{"formula": "Ca3 Mn1 O4", "sg": "No. 123", "xc": "PBEsol", "remark": "not the ground state", "lowest optical phonon at the zone centre (negative if imaginary) [cm⁻¹]": -119.9}
{"formula": "Ni3Sb", "sg": "P63/mmc", "xc": "PBEsol", "lowest optical phonon at the zone centre (negative if imaginary) [cm⁻¹]": 104.8}
{"formula": "HfSiGe2", "sg": "P-4m2", "xc": "PET-OMat-S (machine-learned potential)", "lowest optical phonon at the zone centre (negative if imaginary) [cm⁻¹]": 52.60}
{"formula": "Ge3 Si5", "sg": "No. 25", "case": "under biaxial strain of +1.5% in the (001) plane", "xc": "SevenNet-0 (machine-learned potential)", "lowest optical phonon at the zone centre (negative if imaginary) [cm⁻¹]": 95.37}
{"formula": "B1 In1 P1 Sb1", "sg": "No. 160", "xc": "MACE-MPA-0 (machine-learned potential)", "lowest optical phonon at the zone centre (negative if imaginary) [cm⁻¹]": 64.88}
{"formula": "SrNaIn2", "sg": "Fm-3m", "case": "-2.4% uniaxial strain along [110], other dimensions held", "xc": "PBE", "lowest optical phonon at the zone centre (negative if imaginary) [cm⁻¹]": 55.28}
{"formula": "Cs1 La1 Se1 Te1", "sg": "No. 25", "xc": "PET-MAD-S 1.6 (machine-learned potential)", "lowest optical phonon at the zone centre (negative if imaginary) [cm⁻¹]": 22.30}
{"formula": "hexagonal close-packed lanthanum metal", "xc": "PET-OMat-S (machine-learned potential)", "lowest optical phonon at the zone centre (negative if imaginary) [cm⁻¹]": 14.02}
{"formula": "Ca1 Se2", "sg": "No. 139", "case": "+3% uniaxial deformation along [001]", "xc": "PET-MAD-S 1.6+D3(BJ) (machine-learned potential)", "lowest optical phonon at the zone centre (negative if imaginary) [cm⁻¹]": 33.15}
{"formula": "La1 S6 Ti2 Y1", "sg": "No. 225", "xc": "SevenNet-0 (machine-learned potential)", "lowest optical phonon at the zone centre (negative if imaginary) [cm⁻¹]": -163.2}
{"formula": "Ga3 Zn1", "sg": "No. 221", "case": "cell parameters taken from Au3Zn", "xc": "SevenNet-l3i5 (machine-learned potential)", "lowest optical phonon at the zone centre (negative if imaginary) [cm⁻¹]": 46.11}
{"formula": "B2 PdAl", "sg": "Pm-3m", "case": "+1% biaxial strain in the (110) plane", "xc": "MEAM (force field)", "lowest optical phonon at the zone centre (negative if imaginary) [cm⁻¹]": 239.8}
{"formula": "hafnium diboride (HfB2)", "sg": "No. 191", "case": "cell parameters taken from NbB2", "xc": "PET-OMat-S (machine-learned potential)", "lowest optical phonon at the zone centre (negative if imaginary) [cm⁻¹]": 490.9}
{"formula": "SiGeO4", "sg": "F-43m", "xc": "r²SCAN", "lowest optical phonon at the zone centre (negative if imaginary) [cm⁻¹]": -125.5}
{"formula": "C4 Pb1 Si3", "sg": "No. 156", "case": "+0.75% uniaxial deformation along [11-20]", "xc": "GFN1-xTB (tight binding)", "lowest optical phonon at the zone centre (negative if imaginary) [cm⁻¹]": 91.48}
{"formula": "Ag2 As1 Bi1 K4", "sg": "No. 38", "case": "under biaxial strain of +1.5% in the (001) plane", "xc": "PBEsol", "lowest optical phonon at the zone centre (negative if imaginary) [cm⁻¹]": 48.76}